DFT results

Mg3V2O8 in Cmce, #64
functional: DSH
calculated E_g: 6.80 eV
expt.: optical gap = 3.85 eV (fundamental absorption boundary, optical absorption)

BaMg2O3 in Immm, #71
functional: r²SCAN
maximum distance from Mg to its first-shell neighbors: 2.100 angstrom

Ta5NbC6 in P-62m
functional: rSCAN
mean density of states in a window of roughly ±0.4 eV centred on E_F: 0.510 states/eV per atom

Sr2AuSb in Fm-3m, #225
functional: TPSS
V/N: 30.7 Å^3/atom

Mo3WO12 in Pm, #6
functional: GGA-PBEsol
largest normal-mode wavenumber at the simulation cell's Brillouin-zone center: 1011 cm-1

La3Sb2Se in P-3m1
functional: r²SCAN
density ρ: 6.202 g/cm3
nearest-neighbor distance averaged over all atoms: 3.191 angstrom
lattice parameter a: 4.548 angstrom
c lattice constant: 11.05 angstrom
mean bond length between the La site and its 6 nearest neighbours: 3.208 angstrom

Ti2Se in P63/mmc, #194, on the lattice of Ti2S
functional: GGA-PBEsol
mean density of states in a window of roughly ±0.2 eV centred on E_F: 0.532 states/eV per atom

Be2SeS in Cmmm, #65
functional: TM
E_f: -0.88 eV atom⁻¹

Ti4MoWAl6 in C2/m, +0.8% uniaxial strain along [010]
functional: SCAN+rVV10
calculated E_g: 0.00 eV

YRu2P2 in I4/mmm, #139, +1.12% shear strain between [100] and [001]
functional: r²SCAN
nearest-neighbor distance averaged over all atoms: 2.484 angstrom
d_min(P–first shell): 2.335 angstrom
maximum distance from P to its first-shell neighbors: 2.414 angstrom

NaYIn2Br6 in R3
functional: r²SCAN
density ρ: 3.939 g/cm3
nearest-neighbor distance averaged over all atoms: 2.909 angstrom
lattice parameter a: 7.884 angstrom
c lattice constant: 19.28 angstrom
mean bond length between the Br site and its 4 nearest neighbours: 3.110 angstrom

B2 CoAl in Pm-3m, #221
functional: PET-OMat-S (machine-learned potential)
remark: without LO-TO splitting
ω_max(Γ): 326 cm-1

Pb2HgSn3Se6 in C2/m, #12
functional: BLYP
calculated direct band gap: 0.735 eV

LuHBrI in P63mc, #186
functional: r²SCAN+rVV10
E_f: -1.65 eV atom⁻¹

Ti4GaSn in P-6m2, -1.5% biaxial strain in the (11-20) plane
functional: PET-OMAD-S (machine-learned potential)
frequency of the lowest Γ-point optical mode (negative values denote imaginary frequencies): 66.25 cm-1

K2CaZrS4 in P2/m
functional: GGA-PBEsol
remark: doubtful
average electronic part of the relative permittivity: 5.579
direction-averaged n(0): 2.362

Ba2Sc2O5 in P4/mmm, #123, at 6 GPa
functional: HSE
(V − V_0)/V_0: -4.649 %

ZrVN in P3m1, #156
functional: HSE
E_f: -1.01 eV atom⁻¹

Ti3Ir2ZnGaAl2 in Amm2
functional: GAM
mean density of states in a window of roughly ±0.2 eV centred on E_F: 0.776 states/eV per atom

Sc2TeS2 in Cc, #9
functional: PET-OMAD-S (machine-learned potential)
polycrystalline shear wave velocity: 3.002 km s⁻¹
Θ_D (elastic): 349.8 K

AlB2-type ScB2
functional: HSE
frequency of the lowest Γ-point optical mode (negative values denote imaginary frequencies): 426.1 cm-1

GaBAsSb in Cc, #9
functional: r²SCAN
directionally averaged hole effective mass (harmonic mean): 0.144 m_e

CaCdHgF6 in Imm2, #44, on the lattice of SrCaHgF6
functional: PBEsol+D3(BJ)
calculated E_g: 2.45 eV

Ga3Al5As8 in P3m1, #156
functional: r²SCAN
V/N: 22.8 Å^3/atom

BaCrNiAs2 in I-4m2, #119, at 16 GPa
functional: SevenNet-l3i5 (machine-learned potential)
remark: doubtful: it relaxed to a cell whose proportions differ from the given one's by over 8%
frequency of the lowest Γ-point optical mode (negative values denote imaginary frequencies): 104.2 cm-1

Na2AlH5 in P4/mmm
functional: GGA-PBEsol
directionally averaged hole effective mass (harmonic mean): 0.890 m_e
G_H: 8.59 GPa
polycrystalline Young's modulus (Hill): 23.08 GPa
elastic stiffness coefficient c11: 51.75 GPa
elastic stiffness coefficient c12: 1.00 GPa

Ba2GeO4 in I4/mmm, #139, +2% uniaxial strain along [001], other dimensions held
functional: r²SCAN
strain energy E_s: 2.817 meV per atom
longitudinal stress in uniaxial tension (+) or compression (−): 2.855 GPa

beta-cristobalite SiO2 in I-42d, +1.5% biaxial strain in the (100) plane
functional: PET-MAD-S 1.6+D3(BJ) (machine-learned potential)
strain energy E_s: 2.693 meV per atom
average of the two in-plane principal stresses (tension taken as positive): 1.818 GPa

Si2Te3S in Cm, #8
functional: r²SCAN+D3(BJ)
density ρ: 3.945 g/cm3
nearest-neighbor distance averaged over all atoms: 2.335 angstrom
lattice parameter a: 11.76 angstrom
unit-cell parameter b: 6.165 angstrom
c lattice constant: 6.461 angstrom
∠(a, c) of the conventional cell: 122.1 degrees

Sc2Mn2CoNi3 in Fmmm, #69
functional: SevenNet-l3i5 (machine-learned potential)
remark: doubtful: it relaxed to a cell whose proportions differ from the given one's by over 8%
frequency of the lowest Γ-point optical mode (negative values denote imaginary frequencies): -89.38 cm-1

WPtCu in I4mm, #107
functional: r²SCAN+rVV10
remark: doubtful
c-axis unscreened plasma energy: 4.129 eV

Y3Au2Ga in P4/mmm, #123
functional: HSE
mean density of states in a window of roughly ±0.2 eV centred on E_F: 0.435 states/eV per atom